DFT results

2H-MoS2 (P63/mmc), N on S's site next to W on Mo's site, 2H polytype, at the measured lattice, charge -1 by r2SCAN (remark: such values missed their lab check, which had only other elements) -> initial-state Mo 3d binding-energy shift from the perfect crystal (mean over 2 atoms 2.4 Å from the defect's centre) -0.42 eV, initial-state S 2p binding-energy shift from the perfect crystal (one atom 2.4 Å from the defect's centre) -0.56 eV, initial-state S 2p binding-energy shift from the perfect crystal (mean over 2 atoms 2.6 Å from the defect's centre) -0.47 eV, initial-state S 2p binding-energy shift from the perfect crystal (mean over 2 atoms 3.2 Å from the defect's centre) -0.42 eV, initial-state Mo 3d binding-energy shift from the perfect crystal (mean over 2 atoms 3.3 Å from the defect's centre) -0.40 eV, initial-state S 2p binding-energy shift from the perfect crystal (mean over 2 atoms 3.4 Å from the defect's centre) -0.49 eV